Tm3Rh4Ge13 (Pm-3n), (211) surface
functional: DFT-r2SCAN
surface energy per unit area: 1.02 J/m2

Ni5 Pt4 (C2/m, monoclinic)
functional: DFT-r2SCAN
remark: the magnetic order is undecided
max. atomic moment: 1.07 μB
magnitude of the spin polarization at the Fermi level: 52 %
ferromagnetic stabilization energy relative to the lowest competing magnetic order: 4.9 meV per magnetic atom

Ag1 Cu1 S4 Si1 Zn1 (I-4, tetragonal)
functional: HSEsol
net magnetic moment μ: 0.00 Bohr magnetons per atom

C4 Pb3 Zr6 (R3m, rhombohedral)
functional: DFT-r2SCAN
remark: the magnetic order is undecided
net magnetic moment μ: 0.04 Bohr magnetons per atom

Cd3 Sn1(100) surface (Pmmn, orthorhombic)
functional: DFT-r2SCAN
vacuum work function: 4.02 eV

Co8 Li3 Si8 Ta5 Ti3 (Amm2, orthorhombic)
functional: DFT-r2SCAN
ΔE<sub>f</sub>: -0.59 eV per atom

Mn2 Ni11 O13 (P-1, triclinic), neutral vacant Ni site, Ni-rich regime
functional: r2SCAN+U
energy of formation: 1.25 eV

TbPt2Sn (P63/mmc)
functional: DFT-r2SCAN
G: 53 GPa
Young modulus: 142 GPa